Computed values

* amorphous In-Ga-Zn oxide (In:Ga:Zn = 2:2:1), O atom (bonded to 1 In, 1 Ga and 2 Zn; 3.77 Å from the defect) at interstitial H (charge +1; as a hydroxyl; nearest metals Zn at 2.4 Å, Zn at 2.6 Å, In at 2.7 Å, In at 2.7 Å and In at 2.8 Å): r2SCAN (remark: such values missed their lab check; a learned potential made the glass) nuclear quadrupole coupling constant C_Q of ¹⁷O 2.52 MHz, asymmetry parameter η of the electric field gradient tensor 0.83
* bixbyite diindium trioxide, $\mathrm{Cu_{In}}$, on the In site with 6 O neighbours at a mean 2.18 Å, net spin 3 μB at charge +1 and 2 μB at charge 0: HSE06 (remark: the spin is unsure; the host also self-traps holes; such energies were too low in their lab check) vertical absorption energy for exciting a valence band electron to the defect at charge +1 1.35 eV
* MoOI$_{3}$ on the (110) surface of molybdenum: optB88-vdW//rev-vdW-DF2 (remark: the same calculation in rev-vdW-DF2 missed its lab check; some starts fell apart, so it may be short-lived) ΔE$_{ads}$ (negative for stable adsorption) -6.79 eV, formation energy relative to Mo(s), HI(g), H$_{2}$O(g) and H$_{2}$(g) -7.86 eV
* gaseous Ta(NtBu)H(NEt2)2: PBE0-D3(BJ) molecular dipole moment 2.87 D, ε$_{HOMO}$ -6.24 eV, theoretical E$_{gap}$ (HOMO-LUMO) 5.92 eV, vibrational zero-point energy 1078.9 kJ mol⁻¹, standard molar entropy at 298 K 661 J/(mol K), ω of the strongest IR band (harmonic) 1344 cm-1
* Al/Ni-terminated NiAl(110) with an adlayer of C atoms, 0.94 nm² cell: r2SCAN+rVV10//rev-vdW-DF2 (remark: not checked against measurements) average formation energy per adsorbed species at 1.1 per square nanometre, relative to CH$_{4}$ and H$_{2}$ in the gas phase 2.08 eV, average formation energy per adsorbed species at 4.3 per square nanometre, relative to CH$_{4}$ and H$_{2}$ in the gas phase 2.48 eV
* a free-standing (010) film of 5 cation layers cut from θ (C2/m) Al2O3, indexed on a 11.8 × 2.9 × 5.6 Å cell, bare: r2SCAN on r2SCAN+rVV10 geometries (remark: not checked against measurements) energy of the crystal that it was cut from relative to the bulk α (corundum, R-3c) phase 54.6 meV per cation
* amorphous hydrogenated carbon (a-C:H) containing 36 at.% hydrogen (C$_{96}$H$_{54}$ model), reaction C=C + HF → C(F)-CH of one molecule with one C=C bond, at one 1.34 Å bond picked as typical, with the attacked C bonded to 3 C, and the double bond's other C to 1 H and 2 C at angles of 118° and 118° to the bond, with the molecule beside it, before it reacts: r2SCAN+rVV10 (remark: the glass is a bond-switching model) Bader charge on C at the site of attack -0.17 e, Bader charge of the double bond's other C 0.16 e, q$_{Bader}$(F of the molecule) -0.78 e, atoms-in-molecules (AIM) net charge of the transferred hydrogen 0.65 e
* TiN(100) (clean surface), reaction [C5H7O2]* + MoCl5 → Cl* + [C5H7O2]MoCl4* at a full inhibitor layer of acetylacetone (enol) (bound by Hacac → C5H7O2* + ½ H2; 3.4 per nm²), 1.78 nm² cell: r2SCAN+rVV10 (remark: not checked against measurements; from a constrained structure, not a true saddle) saddle-point energy relative to the isolated reactants -0.19 eV
* low-density amorphous form of SiO$_{2}$, one Xe atom, at one cell's bottleneck, in a ring of 10 Si and 10 O atoms, centred 2.88 Å from the nearest atom of the undisturbed glass, closest contact Xe to O 3.08 Å: r2SCAN+rVV10 (remark: the glass is a bond-switching model; the top is approximate, as no saddle converged) hopping distance for the barrier crossing 6.7 angstrom, maximum net displacement of a glass atom in the jump over the barrier 0.2 angstrom, single-hop migration barrier from the shallower site (coarser settings) 0.53 eV, diffusion barrier of that individual hop from its more stable site, with coarser settings 0.58 eV
* CaF2 (space group Fm-3m), Na on Ca's site, in its lowest form at each charge: r2SCAN (remark: not checked against measurements) defect relaxation volume in charge state -1 at E$_{F}$ = E$_{VBM}$ 3.6 Å³, charge-state -1 relaxation volume, Fermi level pinned to the conduction band edge -7.2 Å³, gradient of formation energy against tensile biaxial strain, (001) plane, charge -1, p-type limit (E$_{F}$ at VBM) -29 meV/%, strain sensitivity of the charged-state formation energy at the VBM, q = -1, uniaxial tensile stress along [110], signed per unit tensile strain -8 meV/%
* bare W(110), reaction [C7H7N]H* + Hf(NMe2)4 → [C7H7N]Hf(NMe2)3* + HNMe2 (Hf(NMe2)4 = tetrakis(dimethylamido)hafnium) at a full inhibitor layer of p-toluidine (bound by toluidine → C7H8N* + ½ H2; 2.0 per nm²), 1.48 nm² cell: optB88-vdW//r2SCAN+rVV10 (remark: not checked against measurements) saddle-point energy relative to the isolated reactants -0.39 eV, E$_{a}$ from the adsorbed state 0.73 eV, E(adsorbed products) − E(separated reactants) -0.93 eV, reaction energy from the separated reactants to the separated products -0.50 eV
* aluminium nitride, $\mathrm{N_{i}}$–$\mathrm{N_{i}}$ center, in its lowest form at each charge: HSE06 (remark: not checked against measurements) defect relaxation volume in charge state +1 at E$_{F}$ = E$_{VBM}$ 18.3 Å³, charge-state +1 relaxation volume, Fermi level pinned to the conduction band edge 25.3 Å³, gradient of formation energy against tensile biaxial strain, (001) plane, charge +1, p-type limit (E$_{F}$ at VBM) -448 meV/%, strain derivative of the defect formation energy for uniaxial stress along [100] (tensile strain positive), charge state +1, E$_{F}$ at the VBM, minimum over defect orientations -243 meV/%, maximum strain derivative of the defect formation energy over orientations, uniaxial tension along [100], charge state +1, Fermi level at the VBM -11 meV/%
* the reaction Ir(hfac)* → Ir* + hfac* on Ir(211), hfac: hexafluoroacetylacetonate: RPBE//rev-vdW-DF2 (remark: this method puts whole depositions too far uphill) reaction energy for separately adsorbed reactants and products -0.12 eV
* decomposition of surface-bound CH$_{2}$C(O)CHC(CH$_{2}$)O to surface-bound CH$_{2}$C(O)CHC(CH)O and hydrogen adatom on Rh(211): harmonic transition-state theory on rev-vdW-DF2 (remark: this method missed its lab check on barriers) log10 of the forward rate coefficient in s⁻¹ at 200 °C 8.1, log10 of the forward rate coefficient in s⁻¹ at 300 °C 9.0, log10 of the forward rate coefficient in s⁻¹ at 400 °C 9.6, log10(k$_{rev}$/s⁻¹) at 300 °C, per site at unit coverages 7.2
* aqueous-phase Si–O bond scission in the SiO$_{2}$ cluster model Si(OSiH$_{3}$)(OH)$_{2}$-OSiH$_{3}$ by HF in the presence of H$_{3}$PO$_{4}$, 3 further explicit waters, etchant at 1 mol/L, its parts already together, associative path: ωB97M-V/C-PCM//B3LYP-D4 (remark: this method missed its lab check) free energy of the pre-reaction complex with respect to the isolated reactants at 25 °C 31.9 kJ mol⁻¹, ΔG at 25 °C from the separated reactants to the first transition state (Si–F bond formation with hydrogen transfer) 67.4 kJ mol⁻¹, relative free energy ΔG of the adduct IM1 at 25 °C (separated reactants taken as zero) 56.4 kJ mol⁻¹, free energy of intermediate 2 (an adduct) with respect to the isolated reactants at 25 °C 49.6 kJ mol⁻¹, ΔG(separated reactants → Si-O cleavage TS3) at 25 °C 45.8 kJ mol⁻¹, G$_{rel}$ of the product complex (25 °C, reference: infinitely separated reactants) 38.7 kJ mol⁻¹
* cobalt metal (space group Fm$\bar{3}$m, no. 225), F–vacancy complex, ferromagnetic: RPBE (remark: not checked against measurements) log10 of the vacancy concentration per host atom required to trap 50% of the F at 100 °C -32.9, log10 of the vacancy concentration per host atom required to trap 50% of the F at 400 °C -18.9, log10 of the vacancy concentration per host atom required to trap 50% of the F at 800 °C -12.4
* chlorine-passivated silicon (001) 2×1 surface with one buried Ge atom just under the reaction site, reaction SiH4(g) + Cl* → H* + SiH3Cl(g) (exchange with a surface group; the two bonds swap partners) at a surface Si atom, 2.36 nm² cell: transition-state theory on RPBE//r2SCAN+rVV10 (remark: not checked against measurements) log10 of the reaction rate per free site in s⁻¹ from the gas at 1 Torr and 400 °C -13.6, log10 of the reaction rate per free site in s⁻¹ from the gas at 1 Torr and 600 °C -9.8, log10 of the reaction rate per free site in s⁻¹ from the gas at 1 Torr and 800 °C -7.3, log10 of the reaction rate per free site in s⁻¹ from the gas at 1 Torr and 1000 °C -5.6
* amorphous oxide of In and Ga in the atomic ratio 1:2, In atom (bonded to 5 O; 3.36 Å from the defect) at an O vacancy holding one H (charge -1; as H on metal; the missing O was bonded to 2 In and 2 Ga; nearest metals Ga at 1.9 Å, Ga at 2.4 Å, In at 2.5 Å, In at 2.6 Å and In at 2.7 Å): r2SCAN (remark: such values missed their lab check, which had only other elements; a learned potential made the glass; metals trap two of the electrons, and in HSE06 such forms are almost never as stable as charge +1) C_Q(¹¹⁵In) 293 MHz, asymmetry parameter η of the electric field gradient tensor 0.84
* monoclinic NbTe2 (space group C2/m), r2SCAN structure, axes b < c < a: LAK (remark: without dispersion, so weakly bound layers or chains may lie too far apart) resistivity times electron mean free path (same λ for all states, from the directional mean of the conductivity) 42.4 ×10⁻¹⁶ Ω m²
* gaseous TaC8Cl3H20N2, the monomer of Ta2(NEt2)4Cl6, from the crystal with space group P-1, 2 formula units per primitive cell: rev-vdW-DF2 electric dipole moment 5.04 D
* Mg-Si co-doped wurtzite AlN with 8.33% Mg and 8.33% Si on the cation sites, (0001) film at -1% biaxial strain, one quasi-random Al40Mg4Si4N48 cell: LDA (remark: not checked against measurements) static relative permittivity ε$_{r}$ normal to c at constant strain 8.10, low-frequency dielectric constant for E ∥ c, clamped cell 9.53
* Pbcn-phase HfO$_{2}$ supercell with 6.25 Y and 3.12 Ce substituents per 100 cation sites and 1.56 charge-compensating vacancies per 100 O sites, stress-free, one quasi-random Hf29Y2CeO63 cell: HSE06 on r2SCAN+rVV10 geometries (remark: not checked against measurements) offset of the highest occupied level from that of the polar Pca2_1 phase, aligned at the anions -0.29 eV, conduction band edge relative to that of the polar Pca21 phase, with levels aligned at the anions 0.21 eV
* the reaction Co(tmeda)Cl2* + SiH3* → Co(tmeda)Cl* + SiH3Cl* on Si-terminated CoSi2(111), tmeda: tetramethylethylenediamine: optB88-vdW//rev-vdW-DF2 (remark: this method puts whole depositions too far uphill) reaction energy for separately adsorbed reactants and products -0.11 eV
* the gas-phase dissociation Rh(dmae)2 → Rh(dmae) + dmae, dmae: 2-dimethylaminoethoxo: B2GP-PLYP-D3(BJ)//ωB97X-D3(BJ) (remark: not checked against measurements; a ground state's spin is unsure) BDE(0 K) 5.12 eV
* CHC* on Si-terminated Mo$_{3}$Si(110): rev-vdW-DF2 (remark: this method missed its lab check) E$_{f}$ (vs. CH$_{4}$(g), H$_{2}$(g)) 2.81 eV
* ruthenium monoaluminide (space group Pm$\bar{3}$m, no. 221), step edge parallel to [1$\bar{1}$1] between (110) terraces, unreconstructed, one layer high, from the vicinal (6 5 -1) surface with terraces 13.4 Å wide, for the Ru atom with 12 neighbours within 3.09 Å: PBEsol displacement u$_{⊥}$ from the bulk lattice site (normal to the vicinal plane, positive outwards) 0.13 angstrom, average relative bond-length change Δd/d$_{bulk}$ 0.6 %, centroid of the occupied d-projected DOS with respect to E$_{F}$ -2.12 eV
* amorphous Ga-Zn oxide (Ga:Zn = 1:2), O atom (bonded to 1 Ga and 2 Zn; 3.36 Å from the defect) at an O vacancy holding one H (charge -1; as H on metal; the missing O was bonded to 4 Zn; nearest metals Zn at 1.6 Å, Zn at 1.8 Å, Zn at 1.9 Å, Zn at 2.1 Å and Zn at 2.9 Å): HSE06 on r2SCAN geometries (remark: such values missed their lab check; a learned potential made the glass; it may ionize in a larger cell; metals trap two of the electrons, and in HSE06 such forms are almost never as stable as charge +1) nuclear quadrupole coupling constant C_Q of ¹⁷O 4.72 MHz
* amorphous HfO$_{2}$ surface at a coverage of 6.7 OH per nm², Mo atom (in ClMoO2; bonded to 2 O and Cl, and to 2 O of the surface) of the adsorbed product of the step O-H* + MoO2Cl2 → O-MoO2Cl* + HCl, coverage 0.84 per nm²: r2SCAN+rVV10 (remark: one small patch, and a learned potential made the glass; the product may have lower forms) shortest Mo–O bond length 1.68 angstrom, longest Mo–O bond 1.79 angstrom, bonded Mo–Cl distance 2.45 angstrom, shortest Mo–O_surf bond distance 1.79 angstrom, longest Mo–O bond length to the surface 2.12 angstrom, height z (z = 0 at the top heavy atom of the adsorbate-free surface) 0.0 angstrom
* Al1 Cu1(310) (space group C2/m, no. 12), outer planes as cut: Cu/Al/Cu/Al at depths of 0.0/0.2/0.6/0.9 Å, axes: 12.1 × 4.1 × 6.9 Å: rev-vdW-DF2 (remark: not checked against measurements) E$_{surf}$ (at mid-range chemical potentials) 1.71 J m⁻², E$_{surf}$ (Al-poor limit) 1.69 J m⁻², E$_{surf}$ (Al-rich limit) 1.72 J m⁻²
* gas-phase silylation reaction Nb(CH$_{3}$)$_{3}$Cl$_{2}$ + SiH$_{4}$ → Nb(SiH$_{3}$)(CH$_{3}$)$_{3}$Cl + HCl: ωB97X-D3(BJ) ΔS$_{rxn}$ at 298 K and 1 bar 2.6 J/(mol K), change in zero-point energy on reaction -1.9 kJ mol⁻¹
* amorphous oxide of In and Ga in the atomic ratio 1:1, O atom (bonded to 2 In and 2 Ga; 2.71 Å from the defect) at interstitial H (charge +1; as a hydroxyl; nearest metals Ga at 2.5 Å, Ga at 2.6 Å, In at 2.7 Å, In at 3.0 Å and In at 3.0 Å): r2SCAN (remark: not checked against measurements; a learned potential made the glass; without the cell's charged background, about 0.2 eV higher per unit of positive charge; with the core hole its sign may differ) ΔE$_{B}$(O 1s, initial state) with respect to the pristine-film O average 0.07 eV, O 1s BE shift (initial state only, same atom, defective minus pristine) 0.16 eV
* electron-attachment-induced cleavage of vapor-phase SiFBr into neutral SiBr and the atomic fluorine anion: B2GP-PLYP-D3(BJ)//ωB97X-D3(BJ) (remark: not checked against measurements) reaction threshold energy from thermochemistry at 0 K 2.84 eV